r2SCAN gives the (010) surface of Zr3Bi in Cmcm a vacuum work function of 3.36 eV.
r2SCAN predicts that the (001) surface of Rh3Al2S in I4/mmm has a vacuum work function of 5.16 eV.